Simulation summary

Crystal  Symmetry  System  measured  Theory  Formation energy from the elements [eV/atom]
CsSnTe₂ (cesium tin telluride)  C2/m  -  -  r2SCAN+rVV10  -0.70
BaCu₃Si₄O₁₂  C2/m  -  -  r2SCAN+U  -2.37
Pm3BiO6  Ia-3  -  -  r2SCAN  -3.08
Au2Ta4N3  P63/mmc  -  -  PBEsol  -0.90
NaSr2InAs2Te  C2/m  -  -  r2SCAN+rVV10  -1.20
CsTe₂O₆  R3̄m  -  -  r2SCAN  -1.29
GeSi₆N₄  P2₁  -  -  r2SCAN  -0.66
NaCa₂YTe₄ (sodium calcium yttrium telluride)  P2/m  -  -  r2SCAN+rVV10  -1.72
CaMgMo₆S₈ (calcium magnesium molybdenum sulfide)  P1  -  -  r2SCAN+rVV10  -1.08
Lu2PaNbO8  I-4  -  -  HSE06  -3.51
TeO₃  Pnma  -  TeO3 (R-3c): formation enthalpy -348 kJ/mol (298 K)  r2SCAN+rVV10  -1.02
YHO  Pnma  -  -  r2SCAN  -2.50
intermetallic PdCuAu₃  Cm  -  -  r2SCAN  -0.08
Tl₁₁AgSr₁₂Br₂₄Cl₁₂  Cm  -  -  r2SCAN+rVV10  -1.93
intermetallic Th₅AgIn₂  I4/mcm  -  -  r2SCAN  -0.16
Li₄FeCoN₂ (lithium iron cobalt nitride)  P3̄m1  -  -  r2SCAN  -0.38
Zr3Si3TeSe2  Cmm2  -  -  r2SCAN+rVV10  -1.11
Zr₅CN₄  R3̄m  -  -  PBEsol  -1.74
Mg11Ti3O14  R3  -  -  r2SCAN  -2.85
URu2Si2  I4/mmm  -  -  r2SCAN  -0.83
Hf₂ReN₅ (hafnium rhenium nitride)  Pnnm  -  -  r2SCAN+rVV10  -1.07
Ni  P4₁32  -  -  r2SCAN  0.11
perovskite GdGaO₃  -  -  -  HSE06  -2.77
Ti₈SnSi₁₅O₄₈  P1  -  -  r2SCANh  -3.06
Sr₃₂Te₃₁ (strontium telluride)  Pm3̄m  treated as non-magnetic  -  r2SCAN+rVV10  -2.00
LaYCuPO2  P63mc  -  -  r2SCAN  -2.57
Dy₅Al₃O₁₂ (dysprosium aluminum oxide)  Ia3̄d  -  -  r2SCAN  -3.68
Y₃NpGe₃ (yttrium neptunium germanide)  R3c  -  -  r2SCAN  -0.91
PtSeCl  Pmmn  -  -  rev-vdW-DF2  -0.47
CaC₂ (calcium carbide)  I4/mmm  -  formation enthalpy -59.8 kJ/mol (C11, 298 K)  r2SCAN  -0.14
InAlTeO₆  P312  -  -  r2SCAN+rVV10  -2.04
TaMo₂N₄ (tantalum molybdenum nitride)  P3̄m1  -  -  r2SCAN  -0.31